Calculated properties

Crystal; Space group; System; Theory; Result
CoO14S2Te2Y2; P-1, no. 2; (001) slab, outermost layer Y, subsurface O; r²SCAN+U; outer atoms move out from slab middle (Y) -0.50 Å
BaNd2O5Pt; P4/mbm, no. 127; (100) slab, outermost layer Nd, subsurface 2 O; r²SCAN; outer atoms move out from slab middle (Nd) -0.21 Å
As2SSc6; C2/m, no. 12; (010) slab, outermost layer As2SSc6, subsurface As2SSc6; r²SCAN; "outer atoms move out from slab middle (S) 0.08 Å; outer atoms move out from slab middle (As) -0.03 Å"
IrPTi; Pnma, no. 62; (210) slab, outermost layer P, subsurface Ti; r²SCAN; outer atoms move out from slab middle (P) 0.01 Å